Computed values

formula; case; functional; remark; result
the gas-phase insertion MoH2Cp2 + SiCl2 → MoH(SiHCl2)Cp2; -; transition-state theory with Eckart tunneling on ωB97M-V//ωB97X-D3(BJ); "this method missed its lab check on rates; part of the path wasn't followed, so the barrier may be higher; may be far slower at low pressure"; "log10 of the high-pressure-limit rate constant (cm³ molecule⁻¹ s⁻¹) at 100 °C -18.1; log10 of the high-pressure-limit rate constant (cm³ molecule⁻¹ s⁻¹) at 200 °C -17.4; log10 of the high-pressure-limit rate constant (cm³ molecule⁻¹ s⁻¹) at 300 °C -16.9; log10 of the high-pressure-limit rate constant (cm³ molecule⁻¹ s⁻¹) at 400 °C -16.6"
gas-phase oxygen transfer MoCp2 + N2O → MoOCp2 + N2; -; transition-state theory with Eckart tunneling on PBE0-D3(BJ)//ωB97X-D3(BJ); "the same calculation in ωB97M-V missed its lab check on rates; spin-contaminated; needs a change of spin, so may be far slower; overstated, as the saddle lies below the reactants"; "singlet-channel log₁₀[k∞(100 °C)/(cm³ molecule⁻¹ s⁻¹)] -11.7; singlet-channel log₁₀[k∞(200 °C)/(cm³ molecule⁻¹ s⁻¹)] -12.3; singlet-channel log₁₀[k∞(300 °C)/(cm³ molecule⁻¹ s⁻¹)] -12.6; singlet-channel log₁₀[k∞(400 °C)/(cm³ molecule⁻¹ s⁻¹)] -12.8"
the gas-phase oxygen transfer Ru(PhEt) + N2O → RuO(PhEt) + N2; PhEt: ethylbenzene; transition-state theory with Eckart tunneling on ωB97M-V//ωB97X-D3(BJ) (ωB97X-V for some structures); "this method missed its lab check on rates; a lower saddle may exist; needs a change of spin, so may be far slower; overstated, as the saddle lies below the reactants"; "log10 k_HPL (triplet pathway, T = 100 °C, k in cm³/molecule/s) -12.9; log10 k_HPL (triplet pathway, T = 200 °C, k in cm³/molecule/s) -13.2; log10 k_HPL (triplet pathway, T = 300 °C, k in cm³/molecule/s) -13.4; log10 k_HPL (triplet pathway, T = 400 °C, k in cm³/molecule/s) -13.5"
the gas-phase ligand exchange TiBr4 + SiH2I2 → TiBr3I + SiH2BrI; -; transition-state theory with Eckart tunneling on PBE0-D3(BJ)//ωB97X-D3(BJ); not checked against measurements; "log10 of the high-pressure-limit rate constant (cm³ molecule⁻¹ s⁻¹) at 100 °C -27.6; log10 of the high-pressure-limit rate constant (cm³ molecule⁻¹ s⁻¹) at 200 °C -25.0; log10 of the high-pressure-limit rate constant (cm³ molecule⁻¹ s⁻¹) at 300 °C -23.2; log10 of the high-pressure-limit rate constant (cm³ molecule⁻¹ s⁻¹) at 400 °C -21.9"
gas-phase oxygen transfer Rh(acac) + N2O → RhO(acac) + N2; acac: acetylacetonate; transition-state theory with Eckart tunneling on ωB97M-V//ωB97X-D3(BJ); "this method missed its lab check on rates; a ground state's spin is unsure"; "log10 of the high-pressure-limit rate constant (cm³ molecule⁻¹ s⁻¹) at 100 °C -20.9; log10 of the high-pressure-limit rate constant (cm³ molecule⁻¹ s⁻¹) at 200 °C -19.4; log10 of the high-pressure-limit rate constant (cm³ molecule⁻¹ s⁻¹) at 300 °C -18.5; log10 of the high-pressure-limit rate constant (cm³ molecule⁻¹ s⁻¹) at 400 °C -17.8"
bimolecular gas-phase exchange WCl6 + Si2H6 → WHCl5 + SiH3SiH2Cl; -; transition-state theory with Eckart tunneling on PW6B95-D3(BJ)//ωB97X-D3(BJ); "not checked against measurements; part of the path wasn't followed, so the barrier may be higher"; "log10 of the high-pressure-limit rate constant (cm³ molecule⁻¹ s⁻¹) at 100 °C -25.2; log10 of the high-pressure-limit rate constant (cm³ molecule⁻¹ s⁻¹) at 200 °C -22.8; log10 of the high-pressure-limit rate constant (cm³ molecule⁻¹ s⁻¹) at 300 °C -21.2; log10 of the high-pressure-limit rate constant (cm³ molecule⁻¹ s⁻¹) at 400 °C -20.0"
gas-phase oxidative addition of H2O to Co(CO)2(NO) to form CoH(OH)(CO)2(NO); -; transition-state theory with Eckart tunneling on PW6B95-D3(BJ)//ωB97X-D3(BJ); "the same calculation in ωB97M-V missed its lab check on rates; spin-contaminated; may be far slower at low pressure"; "log10 of the high-pressure-limit rate constant (cm³ molecule⁻¹ s⁻¹) at 100 °C -34.3; log10 of the high-pressure-limit rate constant (cm³ molecule⁻¹ s⁻¹) at 200 °C -29.8; log10 of the high-pressure-limit rate constant (cm³ molecule⁻¹ s⁻¹) at 300 °C -26.9; log10 of the high-pressure-limit rate constant (cm³ molecule⁻¹ s⁻¹) at 400 °C -24.8"
gas-phase protolysis Ir(EtCp)(cod) + N2H4 → Ir(NH2NH)(cod) + EtCpH; EtCpH: 1-ethylcyclopentadiene, cod: 1,5-cyclooctadiene; transition-state theory with Eckart tunneling on PBE0-D3(BJ)//ωB97X-D3(BJ); the same calculation in ωB97M-V missed its lab check on rates; "log10 of the high-pressure-limit rate constant (cm³ molecule⁻¹ s⁻¹) at 100 °C -31.4; log10 of the high-pressure-limit rate constant (cm³ molecule⁻¹ s⁻¹) at 200 °C -27.9; log10 of the high-pressure-limit rate constant (cm³ molecule⁻¹ s⁻¹) at 300 °C -25.6; log10 of the high-pressure-limit rate constant (cm³ molecule⁻¹ s⁻¹) at 400 °C -23.9"
gas-phase abstraction MoO2(acac)2 + H → MoO2(CH3C(O)CHC(CH2)O)(acac) + H2; acac: acetylacetonate; transition-state theory with Eckart tunneling on ωB97M-V//ωB97X-D3(BJ); not checked against measurements; "log10 of the high-pressure-limit rate constant (cm³ molecule⁻¹ s⁻¹) at 100 °C -14.9; log10 of the high-pressure-limit rate constant (cm³ molecule⁻¹ s⁻¹) at 200 °C -14.1; log10 of the high-pressure-limit rate constant (cm³ molecule⁻¹ s⁻¹) at 300 °C -13.5; log10 of the high-pressure-limit rate constant (cm³ molecule⁻¹ s⁻¹) at 400 °C -13.0"
homogeneous gas reaction TaF5 + H → TaF4 + HF (abstraction by H); -; transition-state theory with Eckart tunneling on PBE0-D3(BJ)//ωB97X-D3(BJ); "not checked against measurements; strong spin-orbit coupling is left out"; "log10 of the high-pressure-limit rate constant (cm³ molecule⁻¹ s⁻¹) at 100 °C -19.5; log10 of the high-pressure-limit rate constant (cm³ molecule⁻¹ s⁻¹) at 200 °C -17.6; log10 of the high-pressure-limit rate constant (cm³ molecule⁻¹ s⁻¹) at 300 °C -16.3; log10 of the high-pressure-limit rate constant (cm³ molecule⁻¹ s⁻¹) at 400 °C -15.4"
gas-phase oxidative addition of Si2H6 to W(CO)5 to form W(SiH3)2(CO)5; -; transition-state theory with Eckart tunneling on r2SCAN-D4//ωB97X-D3(BJ) (ωB97X-V for some structures); "the same calculation in ωB97M-V missed its lab check on rates; overstated, as the saddle lies below the reactants; may be far slower at low pressure"; "log10 of the high-pressure-limit rate constant (cm³ molecule⁻¹ s⁻¹) at 100 °C -12.0; log10 of the high-pressure-limit rate constant (cm³ molecule⁻¹ s⁻¹) at 200 °C -12.4; log10 of the high-pressure-limit rate constant (cm³ molecule⁻¹ s⁻¹) at 300 °C -12.7; log10 of the high-pressure-limit rate constant (cm³ molecule⁻¹ s⁻¹) at 400 °C -12.9"
the gas-phase addition MoOCl4 + SiH2Cl2 → Mo(SiH2ClO)Cl5; -; transition-state theory with Eckart tunneling on PW6B95-D3(BJ)//ωB97X-D3(BJ); "not checked against measurements; may be far slower at low pressure"; "log10 of the high-pressure-limit rate constant (cm³ molecule⁻¹ s⁻¹) at 100 °C -28.8; log10 of the high-pressure-limit rate constant (cm³ molecule⁻¹ s⁻¹) at 200 °C -26.0; log10 of the high-pressure-limit rate constant (cm³ molecule⁻¹ s⁻¹) at 300 °C -24.1; log10 of the high-pressure-limit rate constant (cm³ molecule⁻¹ s⁻¹) at 400 °C -22.7"
gas-phase conversion of RhCl(CO)2 to Rh(SiH3)(CO)2 via silylation by Si2H6 with release of SiH3Cl; -; transition-state theory with Eckart tunneling on ωB97M-V//ωB97X-D3(BJ); "not checked against measurements; in ωB97M-V at 300 °C it's limited by collisions, so only an upper bound; overstated, as the saddle lies below the reactants"; "log10 of the high-pressure-limit rate constant (cm³ molecule⁻¹ s⁻¹) at 100 °C -9.5; log10 of the high-pressure-limit rate constant (cm³ molecule⁻¹ s⁻¹) at 200 °C -9.4; log10 of the high-pressure-limit rate constant (cm³ molecule⁻¹ s⁻¹) at 300 °C -9.4; log10 of the high-pressure-limit rate constant (cm³ molecule⁻¹ s⁻¹) at 400 °C -9.4"
gas-phase oxidative addition of SiH4 to MoI4 to form MoH(SiH3)I4; -; transition-state theory with Eckart tunneling on CCSD(T)//ωB97X-D3(BJ); "the same calculation in ωB97M-V missed its lab check on rates; part of the path wasn't followed, so the barrier may be higher; needs a change of spin, so may be far slower; may be far slower at low pressure; a path in another spin may be far faster; its basis overbinds saddles with such heavy atoms, so the barrier is probably too low"; "singlet-channel log₁₀[k∞(100 °C)/(cm³ molecule⁻¹ s⁻¹)] -33.1; singlet-channel log₁₀[k∞(200 °C)/(cm³ molecule⁻¹ s⁻¹)] -28.8; singlet-channel log₁₀[k∞(300 °C)/(cm³ molecule⁻¹ s⁻¹)] -26.0; singlet-channel log₁₀[k∞(400 °C)/(cm³ molecule⁻¹ s⁻¹)] -24.0"
gas-phase reaction between IrCl3 and CH3 yielding IrCl2 and CH3Cl by abstraction; -; transition-state theory with Eckart tunneling on PBE0-D3(BJ)//ωB97X-D3(BJ); "not checked against measurements; overstated, as the saddle lies below the reactants; strong spin-orbit coupling is left out"; "log10 of the high-pressure-limit rate constant (cm³ molecule⁻¹ s⁻¹) at 100 °C -13.8; log10 of the high-pressure-limit rate constant (cm³ molecule⁻¹ s⁻¹) at 200 °C -13.8; log10 of the high-pressure-limit rate constant (cm³ molecule⁻¹ s⁻¹) at 300 °C -13.7; log10 of the high-pressure-limit rate constant (cm³ molecule⁻¹ s⁻¹) at 400 °C -13.7"
ligand-exchange reaction MoOF4 + SiH3N(CH3)2 → MoO(N(CH3)2)F3 + SiH3F in the gas phase; -; transition-state theory with Eckart tunneling on ωB97M-V//ωB97X-D3(BJ) (ωB97X-V for some structures); "not checked against measurements; overstated, as the saddle lies below the reactants"; "log10 of the high-pressure-limit rate constant (cm³ molecule⁻¹ s⁻¹) at 100 °C -13.1; log10 of the high-pressure-limit rate constant (cm³ molecule⁻¹ s⁻¹) at 200 °C -13.7; log10 of the high-pressure-limit rate constant (cm³ molecule⁻¹ s⁻¹) at 300 °C -14.0; log10 of the high-pressure-limit rate constant (cm³ molecule⁻¹ s⁻¹) at 400 °C -14.2"